rhombohedral La2Ru3Ni (space group R-3m, rhombohedral), Sr dopant on a La site, site fraction 1/8 by r²SCAN+SOC => substitution energy 1.33 eV
tetragonal Hf2CoAl8 (space group P4/mmm, tetragonal), Ti dopant on a Hf site, site fraction 1/8 by MACE-MPA-0 (machine-learned potential) => substitution energy 0.03 eV
trigonal TaSi2 (tantalum disilicide) (space group P3212, trigonal), Pt dopant on a Si site, site fraction 1/18 by DFT-r2SCAN => substitution energy 0.57 eV
orthorhombic SrLaCuTe3 (space group Cmcm, orthorhombic), Mg dopant on a Cu site, site fraction 1/6 by PET-OMat-S+D3(BJ) (machine-learned potential) => substitution energy -0.73 eV
cubic Laves phase NbCr2, Cd dopant on a Nb site, site fraction 1/8 by DFT-r2SCAN => substitution energy 1.24 eV
rhombohedral CrGa4 (space group R-3m, rhombohedral), Ti dopant on a Cr site, site fraction 1/5 by r²SCAN+rVV10 => substitution energy 0.86 eV
rhombohedral Cd6S5Se (space group R3, rhombohedral), In dopant on a Cd site (site 1 of 4), site fraction 1/12 by DFT-PBEsol (remark: doubtful) => substitution energy 0.94 eV
zinc orthosilicate phase II, Ru dopant on a Zn site, site fraction 1/16 by r²SCAN+rVV10 => substitution energy 4.84 eV
tetragonal PdZnIn4 (space group P4/mmm, tetragonal), Al dopant on an In site, site fraction 1/16 by DFT-PBEsol => substitution energy 0.04 eV
Mo2V2STe7 (space group P3m1), Cr substituting for V (6-fold site), 1 in 6 by rVV10 => substitution energy 0.61 eV
tetragonal Co4GaSe8 (space group I-4m2, tetragonal), Te dopant on a Se site (4-fold site), site fraction 1/16 by PET-MAD-S 1.6 (machine-learned potential) => substitution energy 0.62 eV
hexagonal PdAu3 (space group P63/mmc, hexagonal), Co dopant on a Pd site, site fraction 1/6 by r²SCAN+rVV10 (remark: doubtful) => substitution energy 0.74 eV
Mg3MoO6 (space group R3), Li substituting for Mg (site 1 of 3), 1 in 21 by MS-B86bl (remark: doubtful: it includes the strain energy of another functional's geometry) => substitution energy 3.25 eV
Ba2InSbSe5 (space group P21), Cl substituting for Se (next to 1 In and 2 Sb), 1 in 20 by DFT-PBEsol (remark: doubtful) => substitution energy -0.38 eV
hexagonal MnCoGe (space group P63/mmc, hexagonal), Rh dopant on a Co site, site fraction 1/12 by DFT (LDA) (remark: doubtful: it includes the strain energy of another functional's geometry) => substitution energy 0.12 eV
rhombohedral GeSb2Te4 (GST-124) (space group R3m, rhombohedral), Ti dopant on a Sb site (site 1 of 2), site fraction 1/8 by DFT-HSE06 (remark: doubtful: it includes the strain energy of another functional's geometry) => substitution energy -1.93 eV
monoclinic Ag4CdGe2S7 (space group Cc, monoclinic), Ga dopant on a Ge site (site 1 of 2), site fraction 1/4 by DFT-PBEsol => substitution energy -0.21 eV
cubic LaScAl2 (space group Fm-3m, cubic), Mn dopant on a Sc site, site fraction 1/8 by DFT-HSE06 => substitution energy 0.88 eV
kesterite CZGeS (space group I-4, tetragonal), In dopant on a Cu site (site 1 of 2), site fraction 1/8 by optB88-vdW => substitution energy 1.03 eV
trigonal Cd4Zn4Se7Te (space group P3m1, trigonal), In dopant on a Cd site (site 3 of 4), site fraction 1/12 by vdW-DF2 (remark: doubtful: it includes the strain energy of another functional's geometry) => substitution energy 0.60 eV
monoclinic ordered Sc0.75Ga0.25N (space group C2/m, monoclinic), Sn dopant on a Ga site, site fraction 1/4 by GAM => substitution energy 1.08 eV
tetragonal LaRhSn5 (space group P4/mmm, tetragonal), Ga dopant on a Sn site (11-fold site), site fraction 1/20 by PET-OMat-S (machine-learned potential) => substitution energy -0.12 eV
tetragonal Zr2PtGa2 (space group P4/mbm, tetragonal), Nb dopant on a Zr site, site fraction 1/12 by optB88-vdW (remark: doubtful: it includes the strain energy of another functional's geometry) => substitution energy 1.07 eV
Sc5ZrAu4 (space group P4/mmm), Ag substituting for Au (site 2 of 2), 1 in 16 by MACE-MPA-0 (machine-learned potential) => substitution energy 0.98 eV